{"formula": "near-interfacial V_O in an amorphous ZrO2/Al2O3 bilayer, both layers amorphous", "case": "d = 2.0 Å from interface 1 into a-ZrO2, local coordination 3 × Zr", "xc": "DFT (r2SCAN)", "remark": "one site in one model; the glass itself may hold the carrier; the defect moves or rebonds away from this site; not converged with the cell's size; a lower structure may be missing; the same calculation in HSE06 missed its lab check", "E_t − E_v (+2/0), a-ZrO2 [eV]": 3.51}